MGGAC run on Ba2CuPoO6 (Fm-3m) finished: average DOS within approximately ±0.4 eV of the Fermi level = 0.260 states/eV per atom
optB88-vdW run on RuCuAl4 (I4/mmm), neutral Al-on-Ru antisite defect, 24-atom cell finished: average DOS within approximately ±0.4 eV of the Fermi level = 0.402 states/eV per atom
r2SCAN+rVV10 run on TiMo8 (I4/mmm), neutral Mo-site vacancy (next to 6 Mo and 2 Ti), 27-atom cell finished: average DOS within approximately ±0.4 eV of the Fermi level = 0.673 states/eV per atom
GGA-PBEsol run on YPt2Ge (P6_3/mmc), Pt-site Pd, 1 in 16 finished: average DOS within approximately ±0.4 eV of the Fermi level = 0.400 states/eV per atom
r²SCAN run on La8Bi3Te4Se (R-3m), neutral Se-on-Te antisite defect (site 1 of 2), 32-atom cell finished: average DOS within approximately ±0.4 eV of the Fermi level = 0.569 states/eV per atom
HSE run on Nb2ZnAl3 (P63/mmc) finished: average DOS within approximately ±0.4 eV of the Fermi level = 0.300 states/eV per atom
r2SCAN+D3(BJ) run on Zr3S3Se2Te (P3m1), Se-site P (site 2 of 2), 12.5% P finished: average DOS within approximately ±0.4 eV of the Fermi level = 0.127 states/eV per atom
GGA-PBEsol run on La2Au3Zn6 (P31m), neutral Au-on-La antisite defect, 33-atom cell finished: average DOS within approximately ±0.4 eV of the Fermi level = 0.495 states/eV per atom
GGA-PBEsol run on Rh7Al (Fm-3m), neutral Rh-site vacancy (next to 2 Al and 10 Rh), 32-atom cell finished: average DOS within approximately ±0.4 eV of the Fermi level = 1.030 states/eV per atom
HSE run on L12 AuCu3, Cu-site Cd, 1 in 24 (remark: doubtful) finished: average DOS within approximately ±0.4 eV of the Fermi level = 0.242 states/eV per atom
WC run on HfPdGe (P31m), Ge-site Ga (next to 6 Hf and 3 Pd), 1 in 9 finished: average DOS within approximately ±0.4 eV of the Fermi level = 0.460 states/eV per atom
GGA-PBEsol run on V2Pd2C (R-3m), neutral Pd-site vacancy, 35-atom cell finished: average DOS within approximately ±0.4 eV of the Fermi level = 0.891 states/eV per atom
EV93 run on Sc2IrCu (Fm-3m), Sc-site Zr, 1 in 16 finished: average DOS within approximately ±0.4 eV of the Fermi level = 0.610 states/eV per atom
HSE run on Ba4Au3Zn (Pmm2) finished: average DOS within approximately ±0.4 eV of the Fermi level = 0.635 states/eV per atom
r²SCAN run on Hf2Ti6C5 (Cm), Hf-site Ta (4-fold site), 1 in 4 finished: average DOS within approximately ±0.4 eV of the Fermi level = 0.441 states/eV per atom
r2SCAN+SOC run on La2Pd5Zn2 (P4/mmm) finished: average DOS within approximately ±0.4 eV of the Fermi level = 0.428 states/eV per atom